Simulation summary

| Formula | Space group | Theory | Result | measured |
|---|---|---|---|---|
| lithium pertechnetate (LiTcO4) | No. 82 | r2SCAN+rVV10 | mass per unit volume 2.51 g/cc; energy relative to competing phases 59 meV/atom; E_coh 5.02 eV per atom | - |
| BeAl2SiN4 | Pc | r2SCAN+rVV10 | mass per unit volume 3.28 g/cc; energy relative to competing phases 20 meV/atom; E_coh 5.97 eV per atom | - |
| Mg2ZnS3 | No. 9 | r2SCAN+rVV10 | mass per unit volume 2.72 g/cc; energy relative to competing phases 48 meV/atom; E_coh 3.82 eV per atom | - |
| MnCoGa | P3m1 | DFT (r2SCAN) | mass per unit volume 8.24 g/cc; energy relative to competing phases 67 meV/atom; E_coh 3.79 eV per atom; electronic density of states at the Fermi level N(EF) 0.48 per eV per atom | - |
| LiVSi2O6 pyroxene | - | r2SCAN+U+rVV10 | mass per unit volume 3.39 g/cc; energy relative to competing phases -22 meV/atom | - |
| LiTiO2 | I41/amd | DFT (r2SCAN) | mass per unit volume 4.18 g/cc; energy relative to competing phases -18 meV/atom; E_coh 5.86 eV per atom; electronic density of states at the Fermi level N(EF) 0.26 per eV per atom | LiTiO2 (Fm-3m): density = 3.8 g/cm³ (powder, cubic, disordered Li and Ti) |
| half-Heusler MgPdSb | - | DFT (r2SCAN) | mass per unit volume 6.72 g/cc; energy relative to competing phases -52 meV/atom; E_coh 3.45 eV per atom; electronic density of states at the Fermi level N(EF) 0.40 per eV per atom | - |
| K3Mg2Cl7 | No. 139 | DFT (r2SCAN) | mass per unit volume 2.20 g/cc; energy relative to competing phases 12 meV/atom; E_coh 3.47 eV per atom | - |
| RbLiFe2Si4O12 | C2 | r2SCAN+U | mass per unit volume 3.73 g/cc; energy relative to competing phases 81 meV/atom | - |
| HoMnSi | Pnma | DFT (r2SCAN) | mass per unit volume 7.33 g/cc; energy relative to competing phases -6 meV/atom; electronic density of states at the Fermi level N(EF) 0.75 per eV per atom | - |
| Cu2BeSnS4 | No. 121 | DFT (r2SCAN) | mass per unit volume 4.33 g/cc; energy relative to competing phases 26 meV/atom | - |
| scheelite-type lead molybdenum oxide | - | DFT (r2SCAN) | mass per unit volume 6.79 g/cc; energy relative to competing phases -87 meV/atom; E_coh 5.28 eV per atom | density = 6950 kg/m³ (scheelite, 298 K) |